DFT results

Formula & Case & Theory & Remark & Result \\
\hline
β-AlGa$_{0.75}$In$_{0.25}$O$_3$/β-Ga$_{1.5}$Al$_{0.5}$O$_3$ (substrate: β-Ga$_2$O$_3$(010)) & - & a dielectric-dependent hybrid with spin–orbit coupling & - & electron barrier from β-AlGa0.75In0.25O3 into β-Ga1.5Al0.5O3 -0.150 eV; computed band gap E$_g$ of β-AlGa0.75In0.25O3 5.733 eV; computed band gap E$_g$ of β-Ga1.5Al0.5O3 5.440 eV \\
Cu$_3$Sn(001)/PbBrF(001) stack & - & r²SCAN+rVV10 & - & shortest film–substrate distance 3.60 Å; interface dipole barrier -0.40 eV \\
ZrO$_2$($\bar{1}$11) (baddeleyite type)/NiAl(110) interface & - & r²SCAN+rVV10 with HSE06 band edges & - & electron Schottky barrier 1.46 eV \\
In(110)/AlTaO$_4$(010) stack & - & r²SCAN+rVV10 & this method failed a lab check: work of separation & separation work 0.56 J m-2 \\
RhGe on ZnO(0001) & - & r²SCAN with HSE06 band edges & this method failed its lab check & electron Schottky barrier -0.09 eV; hole Schottky barrier 2.59 eV \\
triclinic HfZrO$_4$(001) [baddeleyite (001)]/TlAgTe(100) heterointerface & - & r²SCAN+rVV10 with HSE06 band edges & - & hole barrier from HfZrO$_4$ into TlAgTe -3.09 eV; electron barrier from TlAgTe into HfZrO$_4$ 1.40 eV \\
GeS(100)/hexagonal CuAlO$_2$(10$\bar{1}$0) stack & - & r²SCAN+rVV10 & - & separation work 0.42 J m-2; shortest film–substrate distance 2.75 Å; interface dipole barrier 0.12 eV \\
I4/m Ta4N5(100) on P-4m2 InGaSb2(001) [zincblende (100)] & - & r²SCAN+rVV10 & this method failed a lab check: work of separation & separation work 1.66 J m-2 \\
Fm-3m NdSe(100) on P-6m2 LiPd(10-10) & - & r²SCAN+rVV10 & - & shortest film–substrate distance 2.67 Å \\
PdGe(111)/Si(111) stack & - & r²SCAN+rVV10 & - & shortest film–substrate distance 2.29 Å \\
Nb$_3$Ga$_2$/Ge(100) & - & r²SCAN with HSE06 band edges & this method failed its lab check & electron Schottky barrier 0.57 eV; hole Schottky barrier 0.09 eV \\
F-43m InAs(100) on F-43m CdS(100), fit 2 & - & r²SCAN+rVV10 & this method missed its lab check & electron barrier from CdS into InAs -0.54 eV \\
Mg$_{0.9}$Er$_{0.1}$O$_{1.05}$ deposited on Si & - & DFT (r2SCAN) & a learned potential made the glass; this method failed its lab check & mass density of the insulator 3.809 g/cc; electronic dielectric constant of the gate insulator 3.050 \\
AgGaS$_2$(103)/CuAlSe$_2$(103) stack, fit 2 & - & r²SCAN+rVV10 & - & separation work 1.67 J m-2; shortest cross-interface distance d$_{min}$ 2.27 Å; interface dipole potential step 0.49 eV \\
PdGa(111)/PtS$_2$(0001) stack & - & r²SCAN+rVV10 & - & shortest film–substrate distance 2.38 Å; interface dipole barrier -0.52 eV \\
Ga$_2$AsP(112) [zincblende (110)]/ZnTe(110) stack & - & r²SCAN+rVV10 & - & separation work 0.36 J m-2; shortest film–substrate distance 2.34 Å; interface dipole barrier 0.07 eV \\
In/BP(110) & - & r²SCAN with HSE06 band edges & this method failed a lab check: a barrier's change between two contacts on one III–V crystal; this method failed a lab check: a barrier's change between two nitrides or other such compounds on Si or Ge & electron Schottky barrier 1.45 eV; hole Schottky barrier 0.50 eV \\
TaAl$_3$/CdTe(001) & - & r²SCAN with HSE06 band edges & this method failed its lab check & electron Schottky barrier 0.25 eV; hole Schottky barrier 0.99 eV \\
TmMg(100)/NdB$_3$O$_6$(10$\bar{1}$) stack & - & r²SCAN+rVV10 & - & shortest film–substrate distance 2.21 Å; interface dipole barrier 0.63 eV \\
GaS/WTe$_2$ bilayer & - & r²SCAN+rVV10 with HSE06 band edges & - & electron barrier from WTe$_2$ into GaS 0.056 eV \\
Ca$_3$PN(110) contacted by Pd$_3$Te$_2$(010) & - & r²SCAN+rVV10 with HSE06 band edges & this method failed a lab check: a barrier's change between two metals on one substrate & electron Schottky barrier 1.57 eV; hole Schottky barrier 0.05 eV \\
CsH(100)/IrF$_3$(10$\bar{1}$1) stack & - & r²SCAN+rVV10 & - & separation work 2.10 J m-2; shortest film–substrate distance 1.57 Å; interface dipole barrier -4.05 eV \\
substitutional C on the Si site at the Er$_3$Si$_5$(11$\bar{2}$1)/Si(001) interface & 1.69×10¹⁴ cm⁻² & hybrid DFT (HSE06) & another sort of site lies lower; a nearly equal site gives another shift; an idealized interface; the same calculation in r2SCAN failed its lab check & substitutional impurity energy in the bulk of the silicon, referenced to the principal interfacial site 0.47 eV; energy difference ΔE (substitutional site in the 3rd Si atomic plane minus main interfacial site) 0.03 eV; energy of the Si-site substitutional defect in the first atomic layer on the Er$_3$Si$_5$ side, relative to the primary interface site 0.00 eV; relative energy of the interface interstitial (main interface site as zero) -0.69 eV; site energy when replacing silicon in the interior of Er$_3$Si$_5$, with the main interface site taken as zero 0.90 eV \\
P-3m1 MgAl2C2(0001) on F-43m ZnTe(110) & - & r²SCAN+rVV10 with HSE06 band edges & - & hole barrier from MgAl$_2$C$_2$ into ZnTe 0.25 eV; electron barrier from ZnTe into MgAl$_2$C$_2$ 0.74 eV \\
cubic perovskite-structured KTaO$_3$(110)/W(110) interface & - & r²SCAN+rVV10 & - & metal–substrate distance 1.48 Å \\
fluorite-structured NiSi$_2$(110)/Al$_3$Sc(111) interface & - & r²SCAN+rVV10 & - & metal–substrate distance 2.15 Å \\
CdTe(110) contacted by Hf$_3$Te$_2$(001) & - & r²SCAN+rVV10 with HSE06 band edges & this method failed a lab check: a barrier's change between two metals on one substrate & electron Schottky barrier 0.05 eV; hole Schottky barrier 1.24 eV \\
HfSi2 on Si(001), with segregated Au & - & DFT (r2SCAN) & - & interface energy 1.01 J m-2 \\
CaO$_2$(001) contacted by BaPd(010) & - & r²SCAN+rVV10 with HSE06 band edges & this method failed a lab check: a barrier's change between two metals on one substrate & electron Schottky barrier 1.76 eV; hole Schottky barrier 3.35 eV \\
Bi(0001) on NiSi2(110) (fluorite structure) & - & r²SCAN+rVV10 & - & ideal work of separation (W$_{sep}$) 0.80 J m-2; work of adhesion (limited to the metal's work of cohesion) 0.62 J m-2; contact angle θ 0 degrees; metal–substrate distance 2.58 Å \\
interface between RuZr and SiO$_2$ & - & DFT (r2SCAN) & a learned potential made the glass & effective metal work function 3.738 eV; vacuum WF of the gate electrode with the dielectric removed 3.303 eV \\
Zr$_5$Te$_4$(110)/GaAs(110) stack & - & r²SCAN+rVV10 & - & shortest film–substrate distance 2.75 Å; interface dipole barrier -0.90 eV \\